First-principles data

clean rutile SnO2(110) surface, F atom (bonded to Sn of the surface) of reacted MoF6 (split into F5Mo (on O and Sn) and F (on Sn)), areal coverage of 0.78 per square nanometer by HSE06 ΔSCF on r2SCAN+rVV10 geometries (remark: not checked against measurements; other products may be lower) -> EB(F 1s) − EB(F 1s, F bonded to Mo in MoF6 gas) -3.48 eV
amorphous HfO2 with 6.7 OH per nm², then modified (added HF: 0.8 per nm²), recoil ejection of F from the surface, F atom 0.48 Å below the topmost atom, with 1 F-Hf bond to the surface, 8.904 eV recoil along the outward surface normal, 1.19 nm² cell, 0 K, single trajectory by r2SCAN molecular dynamics (remark: the fragment may still share charge with the slab where its flight was stopped; a learned potential made the glass) -> normal kinetic energy of the F atom at 5.79 fs 7.87 eV, normal kinetic energy of the F atom at 12.06 fs 6.53 eV, normal kinetic energy of the F atom at 17.75 fs 5.65 eV, normal kinetic energy of the F atom at 25.09 fs 4.80 eV, normal kinetic energy of the F atom at 33 fs 4.17 eV, normal kinetic energy of the F atom at 39.98 fs 3.76 eV